First-principles data

BEEF-vdW on rev-vdW-DF2 geometries run on unpassivated (110) face of rutile-structured SnO2, ordered monolayer of the sulfonic acid C10H5F17O3S (R-SO3H → RSO3* + H*, R = 1H,1H,2H,2H-perfluorodecyl, H* on a surface anion) (remark: this kind of calculation missed its lab check; sensitive to the slab's thickness) finished: packing density with the lowest energy per molecule among 1.86, 2.33 and 3.11 = 2.33 molecules/nm²
r2SCAN with semicore states run on amorphous gallium zinc oxide with an atomic Ga:Zn ratio of 1:2, Zn atom (bonded to 4 O at 1.91 to 2.02 Å), quenched structure 6, no defects (remark: such values missed their lab check; a learned potential made the glass) finished: ⁶⁷Zn NMR quadrupolar coupling parameter C_Q = 15.7 MHz
HISS run on rock-salt magnesium oxide, Zr atom occupying a Mg lattice site, M_tot = 0 μ_B at q = +2, M_tot = 1 μ_B at q = +1 (remark: such values missed their lab check) finished: Franck–Condon relaxation energy in charge state +2 after a vertical transition from charge state +1 = 1.35 eV, Huang–Rhys factor S for relaxation in charge state +2 from the geometry of charge state +1 = 16, effective phonon frequency ħΩ for charge state +2 in the +2/+1 configuration coordinate diagram = 81 meV, Franck–Condon relaxation energy in charge state +1 after a vertical transition from charge state +2 = 1.36 eV, Huang–Rhys factor S for relaxation in charge state +1 from the geometry of charge state +2 = 17, effective phonon frequency ħΩ for charge state +1 in the +2/+1 configuration coordinate diagram = 79 meV
RPBE//r2SCAN+rVV10 run on clean Si(001)-2×1, reaction SiH2Cl2(g) → SiHCl2* + H* (dissociative adsorption) at neighbouring atoms of two dimers in one row (bare Si and bare Si), 2.36 nm² cell (remark: not checked against measurements) finished: E_ads of the unreacted molecule (negative = bound) = 0.27 eV
harmonic transition-state theory on r2SCAN+rVV10//rev-vdW-DF2 run on dissociation step *Co(CH2CCH2)(CO)3 → *Co(CH2CCH2)(CO)2 + *CO on the (0001) facet of Co (remark: the same calculation in rev-vdW-DF2 missed its lab check on barriers; a ligand is bound by another atom than usual; its magnetic state may differ from rev-vdW-DF2's) finished: log10 k_fwd (s⁻¹) at 200 °C = 10.5, log10 k_fwd (s⁻¹) at 300 °C = 11.0, log10 k_fwd (s⁻¹) at 400 °C = 11.3
ωB97M-V//ωB97X-D3(BJ) run on gaseous SbH(NHtBu), name: (tert-butylamido)hydridoantimony (remark: not checked against measurements) finished: first adiabatic ionization energy = 6.74 eV
optB88-vdW//rev-vdW-DF2 run on CH2OH adsorbed on Rh(111) already carrying 11.9 F adatoms per square nanometre, supercell area of 1.01 nm² (remark: the same calculation in rev-vdW-DF2 missed its lab check on clean surfaces; includes a transfer of charge that depends on the cell, and is probably overstated) finished: formation energy referenced to gas-phase CH4, H2O and H2 = -0.17 eV
harmonic transition-state theory on rev-vdW-DF2 run on reaction CH3OH* → CH3* + OH* on Ir(111) precovered with 2.5 Me-amd per nm², 1.61 nm² cell, Me-amd: N,N'-dimethylacetamidinate (remark: this method missed its lab check on clean surfaces' barriers; a lower path, on which other bonds change too, may exist) finished: log10 k_fwd (s⁻¹) at 200 °C = -8.8, log10 k_fwd (s⁻¹) at 300 °C = -5.1, log10 k_fwd (s⁻¹) at 400 °C = -2.5, log10 kb (s⁻¹ per site, unit coverages) at 300 °C = -5.9, log10 of the reactive sticking coefficient at 300 °C, neglecting site blocking by the layer = -14.9